First-principles data

Compound, Functional, Remark, Calculated Tauc gap [eV], Refractive index at 633 nm
amorphous Zr84W16 oxide, r2SCAN with HSE06's shift, a learned potential made the glass, 4.08, 2.167
a-Al0.36Hf0.36Si0.28Ox, r2SCAN with HSE06's shift, a learned potential made the glass, 6.04, 1.785
a-SnZnAlOx (Sn:Zn:Al = 79:11:10), r2SCAN with HSE06's shift, a learned potential made the glass, 2.28, 2.045
a-Ga0.37Sn0.33Si0.3Ox, r2SCAN with HSE06's shift, a learned potential made the glass, 3.29, 1.817